r2SCAN run on CaCu3Ga2Sb2O12 (Pn-3, #201) (remark: without LO-TO splitting) finished: top optical phonon = 724 cm⁻¹